At the PBEsol ΔSCF on r²SCAN+rVV10 geometries level, an O atom (in C9H21O3Ti; bonded to C and Ti, and to Hf of the surface) of the adsorbed product of the step O-H* + Ti(OiPr)4 → O-Ti(OiPr)3* + iPrOH on hydroxyl-covered m-HfO2(-111) with terminal OH at 2.3/nm², bridging OH at 2.3/nm² and H2O at 2.3/nm² (coverage 0.76 per nm²) (remark: not checked against measurements; the product may have lower forms) shows a core-level O 1s binding-energy shift (relative to O bonded to C and Ti in gaseous Ti(OiPr)4) of -0.48 eV.
According to harmonic transition-state theory on RPBE//rev-vdW-DF2, the elementary step SiH2I2* → SiHI2* + H* on RuSi(110) (CsCl structure, Ru/Si termination) precovered with 5.1 I nm⁻² (0.97 nm² cell) (remark: the layer rearranges into a higher form than its reference, and a lower one may exist) has a log10 of the backward rate constant in s⁻¹ (300 °C, per site at unit coverages) of 7.4.
According to DFT-HSE06, a Si monovacancy near the interface between Si2N2O and Si(001) (0.9 Å into the Si from interface 1, at a site bonded to 2 N + 2 Si) (remark: one site in one model; one charge is only metastable; a nearby site is lower; a lower state of another sort isn't counted; includes a wider rearrangement of the stack; its rebonding leaves an atom further out short of a bond; not converged with the cell's size; this method missed its lab check) has a transition level above valence band of Si (-2/-3) of 1.73 eV, a transition level below conduction band of Si (-2/-3) of -0.60 eV, a transition level above valence band of amorphous Si2N2O (-2/-3) of 3.23 eV and a transition level below conduction band of amorphous Si2N2O (-2/-3) of 1.78 eV.
At the RPBE//rev-vdW-DF2 level, Rh(EtCp)(cod) adsorbed on Rh(211) precovered with 1.1 (EtCp) per nm² (1.78 nm² cell, cod: 1,5-cyclooctadiene) (remark: the same calculation in rev-vdW-DF2 missed its lab check on clean surfaces; an adsorbate's ring lies on the surface, and has nearly left its metal) shows an adsorption energy (negative if bound) of 0.48 eV.
At the RPBE on rescaled rev-vdW-DF2 geometries level, one Zr solute atom at a top-plane substitutional site of the Mo(321) stepped surface (remark: the same calculation in rev-vdW-DF2 missed its lab check on pure metals) shows a substitution energy (Zr taken from solid Zr, Mo returned to solid Mo) of -0.98 eV and a segregation energy (from the like site 4.0 Å deep, negative if this site is favored) of -0.83 eV.
According to DFT-PBEsol, a single Mg adatom on Re(0001) (remark: the same calculation in r2SCAN+rVV10 missed its lab check on barriers) has a hopping diffusion barrier in the easiest direction of 0.100 eV.
At the r²SCAN on r²SCAN+rVV10 geometries level, intact adsorbed CH3F on Ru(0001), with a quarter layer of O in hcp hollows (2×2) (coverage 0.99 per nm²) shows a work function with the adsorbate of 4.49 eV.
At the DFT-HSE06 level, Si on La's site next to interstitial O in hexagonal La2O3 in P-3m1 (charge +2, spin 1/2, about Cs symmetry, nucleus: La with 7 O at 2.34 to 2.77 Å, 4.77 Å from the atom with the most spin) (remark: the isotropic part lacks core polarization) shows an isotropic ¹³⁹La hyperfine coupling a of 4.25 MHz and an axial ¹³⁹La hyperfine coupling b (A∥ = a + 2b) of 0.76 MHz.